Computed values

Q: What does r2SCAN+rVV10 give for C8H7BrO3 (space group P21/c)?
A: The average C Bader charge is 0.32 e, the average H Bader charge is 0.16 e, the average O Bader charge is -1.21 e and the average Br Bader charge is -0.05 e.

Q: What does r²SCAN give for Ba2Sb2O5 (space group Pnma, #62)?
A: The average Ba Bader charge is 1.62 e, the average Sb Bader charge is 1.77 e and the average O Bader charge is -1.36 e.